First-principles data

At the DFT-r2SCAN level, CuAg3Zn2Si2S8 (P1) shows a directionally averaged hole effective mass (harmonic mean) of 0.905 m_0.
According to DFT-r2SCAN, MgCdHg₄Se₂Te₄ (C2, no. 5) (remark: doubtful) has a directionally averaged hole effective mass (harmonic mean) of 0.719 m_0.
At the DFT (LDA) level, CdBH₅ (C2/c, no. 15) (-1.5% (001) biaxial strain) shows a directionally averaged hole effective mass (harmonic mean) of 0.959 m_0.
According to r²SCAN+D3(BJ), MgTe (P-3m1, no. 164) has a directionally averaged hole effective mass (harmonic mean) of 0.447 m_0, a Voigt–Reuss–Hill shear modulus of 9.54 GPa, a Hill-averaged Young's modulus of 25.07 GPa, a C11 of 53.35 GPa and a C12 of 30.05 GPa.
According to vdW-DF2, AlO (Imm2, no. 44) (-2% (010) biaxial strain) has a directionally averaged hole effective mass (harmonic mean) of 1.557 m_0, a strain energy per atom of 8.462 meV atom⁻¹ and an average in-plane stress (tensile positive) of -4.422 GPa.
According to DFT-r2SCAN, CsY₂TlTe₄ (P-6m2, no. 187) ((0001)-plane biaxial strain: +2.4%, cell clamped out of plane) has a directionally averaged hole effective mass (harmonic mean) of 0.728 m_0, a strain energy per atom of 8.981 meV atom⁻¹ and an average in-plane stress (tensile positive) of 1.569 GPa.
At the DFT-PBEsol level, NaAlSiS4 (I-4) (remark: doubtful) shows a directionally averaged hole effective mass (harmonic mean) of 1.660 m_0.
According to DFT-r2SCAN, Cd3BeS2Te2 (Pm) (+1.5% biaxial strain in the (001) plane, other dimensions held) has a directionally averaged hole effective mass (harmonic mean) of 0.298 m_0, a strain energy per atom of 3.877 meV atom⁻¹ and an average in-plane stress (tensile positive) of 1.696 GPa.